First-principles data

HSE06 predicts that ordered Sr5N2Se0.5S1.5 (space group P1, No. 1) (-3% biaxial strain in the (010) plane) has a volume per atom of 24.3 Å3/atom.

HSE06 predicts that Ba2CdSe2F2 (space group P-4m2, No. 115) (+3.6% shear strain between [100] and [001]) has a theoretical bandgap energy of 2.89 eV.

LDA predicts that AgAl2Te4 (space group P-42m, No. 111) (remark: without LO-TO splitting) has a highest optical phonon frequency at Γ of 352 cm^-1.

HSE06 predicts that MoAg (space group Pm-3m) (remark: doubtful: it includes the strain energy of another functional's geometry) has an E_f of 1.18 eV atom⁻¹.

optB88-vdW predicts that delta′-niobium nitride (+2.25% shear strain between [0001] and [1-100]) has a theoretical bandgap energy of 0.00 eV. Measurements on unstrained NbN (phase not stated) find a band gap of 0 eV (a metal, no gap).

GGA-PBEsol gives manganese aluminum (space group Pm-3m, No. 221) (-1.5% uniaxial strain along [111]) a DOS near EF (about ±0.2 eV) of 1.042 states/eV per atom, an average vF of 2.663 10⁵ m/s, a degree of spin polarisation around EF of -83.43 %, a largest local magnetic moment (spin contribution) of 1.840 μB, a strain-induced change in total energy of 2.541 meV atom⁻¹ and a tension-positive uniaxial stress of -4.317 GPa. Experiment gives unstrained MnAl (τ, P4/mmm) an ordered moment of 1.94 μB (for Mn).

HSE06 predicts that RePd5 (space group Cmmm) (+1.2% biaxial strain in the (001) plane) has a theoretical bandgap energy of 0.00 eV.

GGA-PBEsol predicts that Co7Ni (space group I4/mmm, No. 139) (remark: doubtful: it relaxed to a cell whose proportions differ from the given one's by over 8%) has a net magnetic moment μ of 1.55 μ_B/atom.

GGA-PBEsol predicts that Au3Ag6Sn2Bi (space group P3m1, No. 156) has a DOS near EF (about ±0.4 eV) of 0.298 states/eV per atom.

LDA gives PbNiPt2O6 (space group Cmmm, No. 65) an E_f of -1.03 eV atom⁻¹.

MN15 predicts that BeCd2HgS4 (space group I-42m, No. 121) has a theoretical min. direct gap of 3.585 eV and a median energy of optical transitions of 8.344 eV.

r²SCAN gives Pb2CdSnS4 (space group R-3m) (on the lattice of Pb2CdSnSe4) a second-order elastic constant C11 of 4.58 GPa, a second-order elastic constant C12 of 87.54 GPa, a second-order elastic constant C13 of 22.76 GPa, a second-order elastic constant C33 of 69.68 GPa and a second-order elastic constant C44 of -43.28 GPa.

EAM (force field) predicts that CoNiPd2 (space group P-6m2, No. 187) (remark: without LO-TO splitting) has a highest optical phonon frequency at Γ of 256 cm^-1.

MACE-MPA-0 (machine-learned potential) gives Ni3Cd4 (space group R-3m, No. 166) a lowest ω_opt(Γ) (< 0 if imaginary) of 57.39 cm^-1.

MACE-MPA-0 (machine-learned potential) gives Nb3Co2Cu (space group P4/mmm, No. 123) a K0 of 163 GPa.

HISS+SOC gives Hf2WAl2Ga (space group C2/m) (+4.5% shear strain between [001] and [010]) a theoretical bandgap energy of 0.00 eV.

PET-OMat-S (machine-learned potential) gives ZrGa (space group Cmcm, No. 63) an E_f of -0.62 eV atom⁻¹.

GGA-PBEsol gives Au3Bi (space group I4/mmm, No. 139) a DOS near EF (about ±0.2 eV) of 0.424 states/eV per atom and an average vF of 6.717 10⁵ m/s.

GGA-PBEsol gives cubic SrVO3 (space group Pm-3m) (+0.5% uniaxial strain along [110]) (remark: doubtful) a net magnetic moment μ of 0.06 μ_B/atom.

MACE-MPA-0 (machine-learned potential) predicts that Sc3HfCo4 (space group Pmmm) (-0.75% biaxial strain in the (001) plane) has a strain-induced change in total energy of 1.204 meV atom⁻¹ and a mean in-plane normal stress in the tension-positive convention of -1.697 GPa.

HSE06 predicts that Hf2InTe4 (space group P2/m) (+1% uniaxial strain along [010]) has a volume per atom of 34.1 Å3/atom.

SevenNet-0 (machine-learned potential) gives ordered LiSn0.5Ge0.5Te2 (space group Cm, No. 8) a lowest ω_opt(Γ) (< 0 if imaginary) of 36.56 cm^-1.

r2SCAN+rVV10 predicts that Ta4P5 (space group I4/m, No. 87) (remark: doubtful: it includes the strain energy of another functional's geometry) has an E_f of -0.59 eV atom⁻¹.

revM06 gives C6H9FO4 (space group P212121) (at 4 GPa) a theoretical min. direct gap of 7.975 eV.